C on Si's site with added H near the interface of SiO2 on the polar faces of 4H-SiC, 1.4 Å into the 4H-SiC from interface 2, the C face, (000-1), of 4H-SiC against SiO2 by HISS (remark: one site in one model; includes a wider rearrangement of the stack; its depth differs with its charge; not checked against measurements) → energy gain on capture of a free H atom (positive if bound) without change of the charge state +2 1.81 eV, Eb(H) (free-atom reference, EF = EV of 4H-SiC, positive if bound) 3.19 eV
a Si vacancy with added H near the interface of amorphous SiO2 on amorphous InGaZnO4, 1.8 Å into the amorphous SiO2 from interface 1 by hybrid DFT (HSE06) (remark: one site in one model; the defect moves or rebonds away from this site; includes a wider rearrangement of the stack; an unsure charge correction; the passivant doesn't stay bonded at the defect; not checked against measurements) → energy gain on capture of a free H atom (positive if bound) without change of the charge state -3 5.83 eV
Sn on In's site with added H near the interface of amorphous HfO2 on amorphous In3GaZn2O8, 1.5 Å into the amorphous In3GaZn2O8 from interface 1 by HISS (remark: one site in one model; its depth differs with its charge; not checked against measurements) → energy gain on capture of a free H atom (positive if bound) without change of the charge state +1 2.50 eV, H binding energy with EF at the conduction band edge of a-In3GaZn2O8 (free-atom reference, positive = bound) 2.90 eV
La substituting for Al, with H added, near the a-Al2O3/a-InGaZnO4 interface, 1.1 angstroms inside the Al2O3 (amorphous) from interface 1 by DFT (r2SCAN) (remark: one site in one model; includes a wider rearrangement of the stack; not checked against measurements) → binding energy of H relative to a free H atom (positive if bound), Fermi level at the VBM of amorphous InGaZnO4 4.74 eV, detachment energy of hydrogen as a free atom when the Fermi level lies at midgap of amorphous InGaZnO4 3.98 eV, H binding energy with EF at the conduction band edge of a-InGaZnO4 (free-atom reference, positive = bound) 3.23 eV
an O vacancy with added H near the interface of amorphous HfO2 on amorphous SiO2, 2.7 Å into the amorphous HfO2 from interface 1 by DFT (r2SCAN) (remark: one site in one model; includes a wider rearrangement of the stack; a lower structure may be missing; not checked against measurements) → detachment energy of hydrogen as a free atom when the Fermi level lies at midgap of amorphous HfO2 2.56 eV
V_O+H near the a-Al2O3/ZnO(11-20) interface, in the ZnO, 0.5 Å away from interface 1 by hybrid DFT (HSE06) (remark: one site in one model; the passivant doesn't stay bonded at the defect; its depth differs with its charge; not checked against measurements) → binding energy (BE) relative to gas-phase atomic H (EF − E_VBM = 0 in ZnO, positive means bound) 5.15 eV, binding energy relative to an isolated H atom with the Fermi level at midgap of ZnO (positive = bound) 3.89 eV
N dangling bond back-bonded to two Si with H added, near the interface of Si3N4 with the polar faces of GaN, Si3N4/GaN interface #2 (N-polar, (000-1)), 4.6 Å on the amorphous Si3N4 side by DFT (r2SCAN) (remark: one site in one model; a lower structure may be missing; not checked against measurements) → binding energy relative to an isolated H atom with the Fermi level at midgap of GaN (positive = bound) 4.28 eV, BE w.r.t. free H atom (positive = bound, EF at GaN CB edge) 3.10 eV
N on O's site with added H near the interface of amorphous Al2O3 on β-Ga2O3(-201), 3.3 Å into the β-Ga2O3 from interface 1 by hybrid DFT (HSE06) (remark: one site in one model; not checked against measurements) → energy gain on capture of a free H atom (positive if bound) without change of the charge state +2 3.56 eV, energy gain on capture of a free H atom (positive if bound) without change of the charge state 0 4.52 eV, binding energy (positive if bound) relative to a free H atom (Fermi level at mid-gap of β-Ga2O3) 4.52 eV, binding energy (positive if bound) relative to a free H atom (Fermi level at the CBM of β-Ga2O3) 3.11 eV
N dangling bond back-bonded to two Si with H added, near the interface of Si3N4 with the polar faces of Al0.25Ga0.75N, a-Si3N4, 3.3 Å from interface 1 on metal-polar Al0.25Ga0.75N(0001) by hybrid DFT (HSE06) (remark: one site in one model; a lower structure may be missing; not checked against measurements) → energy gain on capture of a free H atom (positive if bound) without change of the charge state 0 4.79 eV, binding energy (BE) relative to gas-phase atomic H (EF − E_VBM = 0 in Al0.25Ga0.75N, positive means bound) 4.50 eV
V_N–H complex near the Al2O3/GaN(0001) interface, 0.9 Å deep in GaN, interface 2, N-face (000-1) GaN/Al2O3 by DFT (r2SCAN) (remark: one site in one model; includes a wider rearrangement of the stack; the passivant doesn't stay bonded at the defect; an unsure charge correction; not checked against measurements) → binding energy relative to an isolated H atom with the Fermi level at midgap of GaN (positive = bound) 2.24 eV
O-deficient site (V_O) with added H close to the a-Al2O3/a-InGa3Zn2O8 interface, 2.0 angstroms inside the Al2O3 (amorphous) from interface 1 by DFT (r2SCAN) (remark: one site in one model; the defect moves or rebonds away from this site; an unsure charge correction; a lower structure may be missing; the passivant doesn't stay bonded at the defect; includes a wider rearrangement of the stack; not checked against measurements) → binding energy of H relative to a free H atom (positive if bound), Fermi level at the VBM of amorphous InGa3Zn2O8 4.74 eV, detachment energy of hydrogen as a free atom when the Fermi level lies at midgap of amorphous InGa3Zn2O8 3.88 eV, H binding energy with EF at the conduction band edge of a-InGa3Zn2O8 (free-atom reference, positive = bound) 3.03 eV
N-vacancy–H complex near the interface of h-BN on a single MoS2 layer, 1.8 Å into the h-BN from interface 1 by HSE06+D3(BJ) (remark: one site in one model; includes a wider rearrangement of the stack; not checked against measurements) → binding energy (positive if bound) relative to a free H atom, Fermi level at the VBM of monolayer MoS2 2.93 eV
O-deficient site (V_O) with added H close to the a-HfO2/a-InGaZnO4 interface, 6.3 angstroms inside the InGaZnO4 (amorphous) from interface 1 by hybrid DFT (HSE06) (remark: one site in one model; a nearby site is lower; a lower state of another sort isn't counted; a lower structure may be missing; the passivant doesn't stay bonded at the defect; includes a wider rearrangement of the stack; its depth differs with its charge; not checked against measurements) → energy gain on capture of a free H atom (positive if bound) without change of the charge state +2 2.38 eV, binding energy of H relative to a free H atom (positive if bound), Fermi level at the VBM of amorphous InGaZnO4 5.42 eV, detachment energy of hydrogen as a free atom when the Fermi level lies at midgap of amorphous InGaZnO4 4.11 eV
V_N–H complex near the pseudomorphic Al0.25Ga0.75N/GaN(0001) interface, 1.0 Å into the Al0.25Ga0.75N from interface 1, the Ga face, (0001), of GaN against Al0.25Ga0.75N by HISS (remark: one site in one model; the passivant doesn't stay bonded at the defect; not checked against measurements) → energy gain on capture of a free H atom (positive if bound) without change of the charge state +2 3.43 eV, binding energy relative to an isolated H atom with the Fermi level at midgap of GaN (positive = bound) 2.28 eV
an O dangling bond (backed by one Si) with added H near the interface of amorphous SiO2 on monolayer MoS2, 0.5 Å into the amorphous SiO2 from interface 1 by r2SCAN+rVV10 (remark: one site in one model; a lower structure may be missing; the same calculation in HSE06 missed its lab check) → Eb relative to an isolated H atom (positive if bound), EF at midgap of monolayer MoS2 4.73 eV, binding energy relative to a free H atom, positive if bound, Fermi level at the conduction-band bottom of 1L MoS2 3.86 eV
near-interface Pt–H complex (Pt on the Si site) in SiO2/Si(001), in the silicon, 3.6 Å away from interface 1 by HISS (remark: one site in one model; not checked against measurements) → energy gain on capture of a free H atom (positive if bound) without change of the charge state +1 2.59 eV, energy gain on capture of a free H atom (positive if bound) without change of the charge state 0 2.31 eV, energy gain on capture of a free H atom (positive if bound) without change of the charge state -1 2.61 eV, energy gain on capture of a free H atom (positive if bound) without change of the charge state -2 2.51 eV, binding energy Eb with respect to a free H atom (EF at the Si VBM, Eb > 0 if bound) 2.59 eV, BE relative to gas-phase atomic H (EF = (EC + EV)/2 of Si, positive = favorable binding) 2.31 eV